DFT results

perovskite PbTiO3, (110) film at +2% biaxial strain, space group P1; r²SCAN+rVV10 (remark: not checked against measurements); energy cost of straining the stress-free cell: 87.7 meV per formula unit; mean in-plane stress σ∥ (tension positive): 5.6 GPa
Ruddlesden–Popper (RP) compound Ba4Ti3O10, film orientation: (001), biaxial strain: -2%, SG: I4/mmm; LDA (remark: not checked against measurements); energy cost of straining the stress-free cell: 163.5 meV per formula unit; mean in-plane stress σ∥ (tension positive): -6.5 GPa